Simulation summary

Calculations on Hf2Mg3Ru in P4/mmm with r2SCAN+SOC yield a DOS near EF (about ±0.2 eV) of 0.826 states/eV per atom.
With r²SCAN, we obtain for MgNSc2Ti in P4/mmm a DOS near EF (about ±0.4 eV) of 0.676 states/eV per atom and a highest Γ-point phonon frequency of the simulation cell of 500.6 cm-1.
Calculations on Ca2Cu2Ge2C in C2/m with GGA-PBEsol yield a DOS near EF (about ±0.2 eV) of 0.454 states/eV per atom, a G_VRH of 41.21 GPa, a VRH-averaged elastic modulus E of 104.7 GPa, a Poisson's ratio (Voigt–Reuss–Hill average) of 0.270, a polycrystalline longitudinal sound velocity of 5.079 km s⁻¹ and a polycrystalline transverse sound velocity of 2.852 km s⁻¹.
Calculations on CaLa2Zn in P4mm with r²SCAN yield a lattice parameter a of 3.704 Å, a lattice constant c of 9.366 Å, a D_calc of 4.952 g/cm^3 and an average nearest-neighbor distance ⟨dNN⟩ of 3.319 Å.
Calculations on Al2Co9Ga in Immm with GGA-PBEsol yield a net spin moment of 1.00 μ_B/atom.
With optB86b-vdW, we obtain for Al2Ca2MgSe6 in P1 (remark: doubtful: it includes the strain energy of another functional's geometry) a ΔH_mix relative to Mg3Al2Se6 (R3) and Ca3Al2Se6 (R3) of 38.55 meV per atom.
With PET-OMat-S (machine-learned potential), we obtain for HfN4TiZr2 in P3m1 a bulk modulus of 234 GPa.
Calculations on CuIrSc2 in Fm-3m with HSEsol yield a calculated band-gap energy of 0.00 eV.
Calculations on BY5 in R-3m with r²SCAN (remark: without LO-TO splitting) yield a highest Γ-point phonon frequency of 430 cm-1.
Calculations on B3N2P in I-4m2 (at 12 GPa) with PET-MAD-S 1.6 (machine-learned potential) (remark: without LO-TO splitting) yield a highest Γ-point phonon frequency of 1094 cm-1.
Calculations on Co2Ge3Ni in C2/m with PET-OMat-S (machine-learned potential) yield an average volume per atom of 12.9 A^3/atom.
With r²SCAN, we obtain for Ti3Co2Cu in P4/mmm a lowest q = 0 optical phonon frequency ν_opt (minus sign if imaginary) of 113.5 cm-1.
Calculations on AsCu3Se2Te2 in C2 (uniaxial strain ∥ [001]: +3%, transverse dimensions constant) with r²SCAN (remark: without LO-TO splitting) yield a highest Γ-point phonon frequency of 198 cm-1.
With HSE06, we obtain for Ag3AsSe4 in P-43m (-0.8% biaxial strain in the (111) plane) a total energy per atom referenced to zero strain of 0.697 meV per atom and a mean in-plane stress σ∥ (positive = tensile) of -0.530 GPa.
With r²SCAN, we obtain for Ti2Co3Al in R-3m (remark: without LO-TO splitting) a highest Γ-point phonon frequency of 516 cm-1.
With HISS, we obtain for BaFScSi in P4/nmm (under biaxial strain of -1.5% in the (100) plane) a lowest q = 0 optical phonon frequency ν_opt (minus sign if imaginary) of 65.58 cm-1.
Calculations on BaLa2Si4SrZn4 in C2/m with GGA-PBEsol yield a bulk modulus of 65 GPa.
With GGA-PBEsol, we obtain for LiC2HO2 in P-1 (+3% [100] uniaxial strain) a calculated band-gap energy of 3.11 eV.
With r2SCAN-L, we obtain for MgAl2Se4 in P-42m a conduction-band effective mass of 0.24 m0.
With PET-MAD-S 1.6 (machine-learned potential), we obtain for As3GaIn3Sb in Pm (remark: without LO-TO splitting) a highest Γ-point phonon frequency of 222 cm-1.
Calculations on FeRbSe2 in I-4m2 with HISS (remark: not the ground state; doubtful: the cell isn't fully relaxed) yield an average volume per atom of 28.9 A^3/atom.
Calculations on TaVMoRu in P4mm with GGA-PBEsol yield a DOS near EF (about ±0.2 eV) of 0.463 states/eV per atom and an average electron speed at the Fermi level of 3.751 10⁵ m/s.
With r²SCAN, we obtain for BGaInP3 in P63mc (under biaxial strain of -2% in the (0001) plane) a total energy per atom referenced to zero strain of 9.190 meV per atom and a mean in-plane stress σ∥ (positive = tensile) of -4.005 GPa.
With rev-vdW-DF2, we obtain for Hg3SeTe3Zn in Pmm2 (under biaxial strain of +2.4% in the (001) plane) an average volume per atom of 33.8 A^3/atom.